- Ni5 Rh6 W1 (C2/m): r²SCAN ωp 4.40 eV, rms Fermi velocity ⟨v_F²⟩^(1/2) 2.98 ×10⁵ m/s, electrical resistivity times electron MFP 8.46 ×10⁻¹⁶ Ω m², ħω_p,min 3.76 eV, ωp,max 4.95 eV, ρλ along the most favorable axis 6.73 ×10⁻¹⁶ Ω m²
- CuAg14Ge (Amm2): r²SCAN ωp 6.13 eV, rms Fermi velocity ⟨v_F²⟩^(1/2) 9.10 ×10⁵ m/s, electrical resistivity times electron MFP 13.0 ×10⁻¹⁶ Ω m², ħω_p,min 5.89 eV, ωp,max 6.35 eV, ρλ along the most favorable axis 12.4 ×10⁻¹⁶ Ω m²
- HfZrCo (Ima2): r²SCAN ωp 2.56 eV, rms Fermi velocity ⟨v_F²⟩^(1/2) 2.47 ×10⁵ m/s, electrical resistivity times electron MFP 19.6 ×10⁻¹⁶ Ω m², ħω_p,min 2.54 eV, ωp,max 2.60 eV, ρλ along the most favorable axis 18.8 ×10⁻¹⁶ Ω m²
- Bi1 Sn4 Te7 (P-3m1): r2SCAN+rVV10 ωp 2.39 eV, rms Fermi velocity ⟨v_F²⟩^(1/2) 4.33 ×10⁵ m/s, electrical resistivity times electron MFP 40.0 ×10⁻¹⁶ Ω m², ħω_p,min 1.86 eV, ωp,max 2.62 eV, ρλ along the most favorable axis 34.7 ×10⁻¹⁶ Ω m²
- In1 Mg2 Sn3 (P4/mmm): r²SCAN ωp 7.78 eV, rms Fermi velocity ⟨v_F²⟩^(1/2) 11.7 ×10⁵ m/s, electrical resistivity times electron MFP 10.1 ×10⁻¹⁶ Ω m², ħω_p,min 6.11 eV, ωp,max 8.49 eV, ρλ along the most favorable axis 8.83 ×10⁻¹⁶ Ω m²
- Au1 La2 Sn8 (P4/mmm): r²SCAN ωp 4.84 eV, rms Fermi velocity ⟨v_F²⟩^(1/2) 7.11 ×10⁵ m/s, electrical resistivity times electron MFP 16.1 ×10⁻¹⁶ Ω m², ħω_p,min 4.43 eV, ωp,max 5.03 eV, ρλ along the most favorable axis 15.6 ×10⁻¹⁶ Ω m²
- Al1 Sn1 Zn11 (C2/m): r²SCAN ωp 6.63 eV, rms Fermi velocity ⟨v_F²⟩^(1/2) 9.72 ×10⁵ m/s, electrical resistivity times electron MFP 11.8 ×10⁻¹⁶ Ω m², ħω_p,min 6.12 eV, ωp,max 7.27 eV, ρλ along the most favorable axis 10.3 ×10⁻¹⁶ Ω m²
- B2 Co5 Hf2 Zn1 (P4/mbm): r²SCAN ωp 2.46 eV, rms Fermi velocity ⟨v_F²⟩^(1/2) 3.61 ×10⁵ m/s, electrical resistivity times electron MFP 32.0 ×10⁻¹⁶ Ω m², ħω_p,min 0.92 eV, ωp,max 4.05 eV, ρλ along the most favorable axis 12.3 ×10⁻¹⁶ Ω m²